DFT results

Q: What does G0W0@r2SCAN give for Sr5Sn2P6 in Pbam, orthorhombic (start: r²SCAN)?
A: The minimum direct G0W0 band gap (r2SCAN starting point) is 1.28 eV and the difference between the direct and fundamental band gaps (G0W0 from r2SCAN) is 0.03 eV.